ligand redistribution GaH(C$_{2}$H$_{5}$)$_{2}$(g) + SiH$_{4}$(g) → GaH$_{2}$(C$_{2}$H$_{5}$)(g) + SiH$_{3}$CH$_{2}$CH$_{3}$(g)
functional: CCSD(T)//ωB97X-D3(BJ)
remark: not checked against measurements
reaction enthalpy at 298 K: -5.2 kJ/mol

bare monoclinic HfO2(-111), Co atom (in C11H10Co2O5; bonded to 4 C and Co, and to O of the surface) of the adsorbed product of the step CCTBA → CO* + C11H10Co2O5* (CCTBA dissociates at its Co-C bond), coverage 0.76 per nm²
functional: r2SCAN ΔSCF on r2SCAN+rVV10 geometries
remark: not checked against measurements; the product may have lower forms; less sure for a transition metal in a compound
core-level Co 2p3/2 binding-energy shift (relative to Co bonded to 5 C and Co in gaseous CCTBA): -0.90 eV
initial-state part of the Co 2p3/2 shift (relative to Co bonded to 5 C and Co in gaseous CCTBA): 0.08 eV
final-state (screening) part of the Co 2p3/2 shift (relative to Co bonded to 5 C and Co in gaseous CCTBA): -0.98 eV

zinc-blende Si$_{0.5}$Ge$_{0.5}$, Ag atom occupying a Si lattice site (Ag$_\text{Si}$), an ordered alloy, charge -1, spin 1, about C3v symmetry, nucleus: Ag with 4 Ge at 2.44 to 2.51 Å, part of the defect and with the most spin
functional: r2SCAN on HSE06 geometries
remark: transition-metal guests' couplings missed their lab check; the ground state is unsure; the orbital term is left out, and may be large
axial ¹⁰⁷Ag hyperfine coupling b (A∥ = a + 2b): 7.05 MHz

GaAs (space group F-43m), Au on Ga's site at the As core of the Frank partial of vacancy type, Burgers vector 1/3⟨111⟩, line along ⟨110⟩, fault plane (111), lowest core structure found, one defect per 16.0 Å of line
functional: DFT-r2SCAN
remark: not checked against measurements
transition level above the bulk valence band (+1/0, at the core): 0.15 eV
transition level above the bulk valence band (+1/0, in the bulk): 0.02 eV
transition level above the bulk valence band (0/-1, in the bulk): 0.27 eV
transition level above the bulk valence band (-1/-2, in the bulk): 0.57 eV

luzonite Ga$_{0.75}$Al$_{0.25}$As (space group P-43m, no. 215), P atom occupying an Al lattice site (P$_\text{Al}$), alloy with ordered site occupancies
functional: DFT-r2SCAN
unpaired electrons (charge +2): 0.0
unpaired electrons (charge +1): 1
unpaired electrons (charge 0): 0.0
unpaired electrons (charge -1): 1
local moment on the P atom (charge +1, in its PAW sphere): 0.10 μB
local moment on the P atom (charge -1, in its PAW sphere): 0.18 μB

OsAl (space group Pm-3m, no. 221), freestanding 1.95-nm-thick (100)-oriented thin film, 13-atomic-layer slab, Al termination on both surfaces, 300 K, current ∥ [011]
functional: RPBE on rescaled r2SCAN geometries
remark: not checked against measurements
ballistic conductance per width: 26.7 G₀/nm
ballistic conductance per cross-sectional area: 1.05 ×10¹⁵ S/m²
ratio to the bulk's ballistic conductance per area: 0.786
ratio to the bulk's conductivity (at the same constant relaxation time): 0.730

GaSb(110) surface without adsorbates, reaction Ga(C2H5)3(g) → Ga(C2H5)2* + C2H5* (dissociative adsorption; Ga(C2H5)2 goes to the Sb atom and C2H5 to the Ga atom) at two bonded surface atoms (bare Ga and bare Sb), surface supercell of 1.58 nm²
functional: transition-state theory on rev-vdW-DF2//r2SCAN+rVV10
remark: r2SCAN+rVV10 missed its lab check on barriers
log10 of the rate constant of crossing the barrier in s⁻¹ (from the adsorbed state, 400 °C): 9.1
log10 of the rate constant of crossing the barrier in s⁻¹ (from the adsorbed state, 550 °C): 9.6
log10 of the rate constant of crossing the barrier in s⁻¹ (from the adsorbed state, 700 °C): 10.0

cyclo[CCCCHCH] adsorbed on Si/Ti-terminated Ti5Si3(0001)
functional: rev-vdW-DF2
remark: the program warned about an electronic state
shortest bond from adsorbate C to surface Ti: 2.08 Å
shortest bond from adsorbate C to surface Si: 2.03 Å
longest C-C bond length within the adsorbate: 1.45 Å
C-H bond length within the adsorbate: 1.09 Å

α-GaN, Si atom occupying a Ga lattice site neighboring a Li atom occupying a Ga lattice site (Si$_\text{Ga}$–Li$_\text{Ga}$), charge 0, spin 1/2, about Cs symmetry, nucleus: Ga with 4 N at 1.93 to 1.95 Å, 1.94 Å from the atom with the most spin
functional: DFT-HSE06
remark: the isotropic part lacks core polarization
principal ⁶⁹Ga hyperfine value (smallest in size): -94.0 MHz
principal ⁶⁹Ga hyperfine value (middle in size): -94.9 MHz
principal ⁶⁹Ga hyperfine value (largest in size): -96.9 MHz

bixbyite Sc$_{2}$O$_{3}$, F atom occupying an O lattice site neighboring an Al atom occupying a Sc lattice site (F$_\text{O}$–Al$_\text{Sc}$), lowest-energy configuration for each charge state
functional: DFT-HSE06
remark: the supercell may bias an open shell's anisotropy; a charge isn't stable at this strain; not checked against measurements
transition level above the valence band top at +2% biaxial strain in the (001) plane in the most favourable orientation (0/-1): 5.219 eV

wurtzite AlN (space group P63mc), Mg on Al's site next to interstitial H, charge 0, Cs symmetry, local vibrational mode: the highest of 3, mainly a stretch of N-H
functional: DFT-r2SCAN
harmonic wavenumber: 3245 cm-1
harmonic wavenumber (D in place of the defect's H): 2369 cm-1
harmonic wavenumber (¹⁵N in place of ¹⁴N at an N 1.03 Å from the defect's H): 3238 cm-1

gas-phase reaction AlMe2(NiPr2) → AlMe2(NHiPr) + propene
functional: ωB97M-V//PBE0-D3(BJ)
remark: not checked against measurements
Gibbs energy of reaction at 298 K and 1 bar: -2 kJ/mol